Calculated properties

| Compound | Symmetry | Theory | Bulk modulus K [GPa] |
|---|---|---|---|
| NaCdP | F-43m | PBEsol | 51 |
| Al$_2$Ni$_3$Ru$_2$Si$_3$ | Amm2, no. 38 | PBEsol | 216 |
| Ag$_7$Pt$_3$ | Pmm2, no. 25 | EAM (force field) | 124 |
| Ag$_3$AuSb$_4$Sn$_4$ | P-43m, no. 215 | PBEsol | 68 |
| Ni$_3$V | P6$_3$/mmc, no. 194 | PBEsol | 242 |
| N$_3$Sc$_2$Y | P4/nmm, no. 129 | MACE-MPA-0 (machine-learned potential) | 182 |
| Sc3C | R-3m | PBEsol | 72 |
| As$_7$PSc$_3$Y$_5$ | R3m, no. 160 | PET-OMAD-S (machine-learned potential) | 82 |